Calculated properties

[rev-vdW-DF2] reaction Ru(CH3)Cp(CO)2(g) + 14 O3(g) → Ru(s) + 8 CO2(g) + 4 H2(g) + 14 O2(g) (remark: this method missed its lab check, putting depositions too far uphill): ZPE-uncorrected reaction energy (electronic energies only) = -47.01 eV, free energy change of the reaction at 200 °C, 1 bar of each gas = -54.34 eV, free energy change of the reaction at 300 °C, 1 bar of each gas = -55.78 eV, free energy change of the reaction at 400 °C, 1 bar of each gas = -57.20 eV
[r2SCAN+rVV10//rev-vdW-DF2] reaction MoI4(g) + 2 H2O(g) → Mo(s) + O2(g) + 4 HI(g) (remark: this method missed its lab check, putting depositions too far uphill): ZPE-uncorrected reaction energy (electronic energies only) = 6.32 eV, free energy change of the reaction at 200 °C, 1 bar of each gas = 4.71 eV, free energy change of the reaction at 300 °C, 1 bar of each gas = 4.48 eV, free energy change of the reaction at 400 °C, 1 bar of each gas = 4.24 eV
[r2SCAN+rVV10//rev-vdW-DF2] the reaction Ir(MeCp)(cod)(g) + 5 HCHO(g) → Ir(s) + 19/6 cyclo[C(CH2)CHCHCHCH](g) + 5 H2O(g), cod: 1,5-cyclooctadiene (remark: this method missed its lab check, putting depositions too far uphill): ZPE-uncorrected reaction energy (electronic energies only) = -1.66 eV, free energy change of the reaction at 200 °C, 1 bar of each gas = -3.35 eV, free energy change of the reaction at 300 °C, 1 bar of each gas = -3.71 eV, free energy change of the reaction at 400 °C, 1 bar of each gas = -4.07 eV
[rev-vdW-DF2] reaction Rh(C2H4)2Cp(g) + 15/2 H2(g) → Rh(s) + 2 C2H4(g) + 5 CH4(g) (remark: this method missed its lab check, putting depositions too far uphill): ZPE-uncorrected reaction energy (electronic energies only) = -5.69 eV, free energy change of the reaction at 200 °C, 1 bar of each gas = -4.26 eV, free energy change of the reaction at 300 °C, 1 bar of each gas = -4.19 eV, free energy change of the reaction at 400 °C, 1 bar of each gas = -4.08 eV